First-principles data

Compound & Symmetry & Case & Functional & Remark & Result \\
\hline
Cu & Fm$\bar{3}$m & ordered alloy formed by replacing 1 out of every 16 Cu atoms with Ni, charge-neutral Cu$_{15}$Ni supercell (Im-3m) & DFT (PBEsol) & - & mean a-axis lattice parameter in terms of the host cell 3.554 Å \\
Ga$_2$O$_3$ in the amorphous state & - & reaction Ga-O + H2 → Ga-H + H-O of one molecule with one Ga-O bond, before the molecule arrives at one representative 1.92 Å Ga–O bond, attacked Ga coordinated by 5 O, leaving O by 3 Ga at 113° and 115° to that bond & r2SCAN+rVV10 & a learned potential made the glass & partial charge of the attacked gallium from Bader analysis 1.98 e; net Bader charge on the departing O -1.30 e \\
orthorhombic TiSi$_2$ & Cmcm & Be replacing Ti (Be$_{Ti}$) & optB86b-vdW on r2SCAN geometries & not checked against measurements & solution energy of Be relative to bulk Be and bulk Ti 3.75 eV \\
reaction CuCl* → Cu* + Cl* on Al/Cu-terminated η2-CuAl(001) (axes b < c < a) & - & - & rev-vdW-DF2 & - & Cu-Cl bond length in the transition state (breaking bond) 3.15 Å; magnitude of the TS imaginary frequency with the slab atoms held fixed 62 1/cm; net Bader charge of the adsorbate at the transition state -1.42 e; ΔZPE‡ (forward) -0.01 eV \\
*HCOOH → *HCOO + *H on Ru(10$\bar{1}$5) predosed with oxygen to 8.9 atoms nm⁻² & - & periodic surface cell of 1.35 square nanometres & harmonic transition-state theory on rev-vdW-DF2 & this method missed its lab check on clean surfaces' barriers; the layer rearranges into a higher form than its reference, and a lower one may exist; the search may have missed a lower arrangement of the layer; any barrier to entering the layer is left out & log10 γ (reaction probability per gas-phase collision with the surface, no blocking by the layer, 300 °C) -2.1 \\
ionization of [Y(H$_2$PO$_4$)(H$_2$O)$_7$]²⁺ in water to H⁺ and the conjugate base [Y(HPO$_4$)(H$_2$O)$_7$]⁺ & - & ligand, in any protonation state: phosphate & ωB97M-V/SMD//B3LYP-D4 with 12 explicit outer waters & this method missed its lab check; the method's mean absolute error on like measurements is 1.6 log units & acid ionization constant (pK_a) at 25 °C 0.8; standard-state reaction Gibbs free energy (25 °C) 4.8 kJ/mol \\
monoclinic HfO2 & P21/c & N on O's site, threefold O site, charge +4, 1 unpaired electron, N relaxed off the site, like an interstitial beside a vacancy, no free-carrier scattering, 1e20 defects/cm³ & HSE06 (partly with r2SCAN force constants) + T-matrix and Boltzmann transport & the same calculation in r2SCAN missed its lab check on dopants that give free carriers; the defect's scattering is probably a little low; leaves out scattering by the defect's spin or reorientation; the host's anharmonic force constants fit less well than usual & avg. phonon-defect relaxation rate 1/τ$_{def}$ (f = 1.5 THz) 11 ns⁻¹; avg. phonon-defect relaxation rate 1/τ$_{def}$ (f = 2 THz) 35 ns⁻¹; avg. phonon-defect relaxation rate 1/τ$_{def}$ (f = 3 THz) 100 ns⁻¹; avg. phonon-defect relaxation rate 1/τ$_{def}$ (f = 4 THz) 130 ns⁻¹; avg. phonon-defect relaxation rate 1/τ$_{def}$ (f = 6 THz) 170 ns⁻¹; avg. phonon-defect relaxation rate 1/τ$_{def}$ (f = 8 THz) 170 ns⁻¹ \\
gaseous TaCl4Br & - & name: bromotetrachlorotantalum & binary-encounter-Bethe (BEB) theory on G0W0 levels//ωB97X-D3(BJ) & not checked against measurements & total electron ionization (EI) cross-section maximum 21.9 Å²; electron energy at which the ionization cross section peaks 68 eV \\
OH* → H* + O* step on HfSi(210) terminated by Si (axes b < c < a) & - & - & rev-vdW-DF2 & this method missed its lab check & E$_a$ from the adsorbed reactant 1.13 eV \\
the aqueous cleavage of the Sn-O bond of Sn(OH)3-OGa(OH)2(H2O) (a cluster model of an oxide of In, Ga, Zn or Sn, such as IGZO or ITO) by acid hydrolysis with H3O⁺ & - & 3 further explicit waters, etchant at 1 mol/L, hydrolysis & ωB97M-V/SMD//B3LYP-D4 & this method missed its lab check; the metal has fewer neighbors than in many solids, so may react far more easily than its film; the metal may hold too few waters; ωB97M-V's barriers on metals are below measured ones; forms with a further bridge, which can be much lower, were left out & gas-phase electronic contribution to the activation free energy at 25 °C 33.4 kJ/mol; implicit-solvent correction to the activation free energy at 25 °C 11.6 kJ/mol; vibrational zero-point term in the activation Gibbs energy at T = 25 °C 2.0 kJ/mol; thermal enthalpy correction to ΔG‡ (excluding ZPE) at 25 °C -4.3 kJ/mol; entropy correction (-TΔS) to the Gibbs activation energy at 25 °C 8.6 kJ/mol \\
amorphous Ga-Zn oxide (Ga:Zn = 2:1) & - & Ga atom (bonded to 4 O at 1.83 to 1.87 Å) (the highest in coupling of 3 such), defect-free, quenched sample 4 & DFT (r2SCAN) & such values missed their lab check; a learned potential made the glass & NQCC C_Q for Ga-71 14.6 MHz; quadrupolar asymmetry parameter η$_Q$ 0.38 \\
amorphous gallium zinc oxide with an atomic Ga:Zn ratio of 1:2 & - & O atom (bonded to 2 Ga and 1 Zn; 3.02 Å from the defect) at interstitial H (charge -1; as H on metal; nearest metals Ga at 1.6 Å, Zn at 1.7 Å, Zn at 2.8 Å, Ga at 3.1 Å and Zn at 3.4 Å) & HSE06 on r2SCAN geometries & such values missed their lab check; a learned potential made the glass; usually not the lowest form at this charge; includes a lasting rearrangement of the glass & C_Q(¹⁷O) 5.40 MHz \\
PtF3 adsorbed on Si-terminated PtSi(011) (axes b < a < c) precovered with 12.7 Pt per nm² & - & 1.58 nm² cell & optB88-vdW//rev-vdW-DF2 & the same calculation in rev-vdW-DF2 missed its lab check on clean surfaces; the surface itself rearranges; a bond is so stretched that an adsorbate may be little more than its pieces; the layer rearranges into a lower form than its reference; an adsorbed state may be short-lived; the layer has a lower arrangement that the search missed; the layer is metastable & chemisorption or physisorption energy (negative if bound) -4.03 eV \\
the intermediate in the aqueous oxidation of the Si-As bond of SiH2(OH)-AsH2 (a cluster model of arsenic-doped silicon) by H2SO5 & - & 3 further explicit waters, etchant at 1 mol/L, its parts already together, multistep oxidation; at this point: with the bond whole after the oxidant has split & B3LYP-D4/C-PCM & - & Si–As distance to the leaving group 2.433 Å \\
a-SiC:H with 42 at.% H (modeled as Si$_{40}$C$_{44}$H$_{60}$) & - & reaction Si-C + H2S → Si-SH + H-C of one molecule with one Si-C bond, at one 1.9 Å bond chosen for a low-lying TS, where the attacked Si has 4 C neighbors and the leaving C has 4 Si, at 86°, 121° and 122° to the bond & rev-vdW-DF2 on r2SCAN+rVV10 geometries & not checked against measurements; the glass is a bond-switching model & energy of the molecular precursor state relative to the gas-phase molecule plus the empty glass 0.33 eV \\
P-4m2 phase of Si$_3$Ge with manganese substituted for 2.08% of its silicon atoms (7.5×10²⁰ dopants per cm³) & - & ordered alloy, periodic neutral dopants, site beside 2 Si and 2 Ge, undoped r2SCAN lattice, site symmetry mm2, no SOC & DFT (r2SCAN) & not checked against measurements; another form is close in energy, and other methods may prefer it; its carriers are neither clearly free nor bound & magnetic moment per impurity atom 3 μB; magnetisation projected onto the Mn atom 3.60 μB; magnetic moment on the nearest neighbors of Mn -0.37 μB \\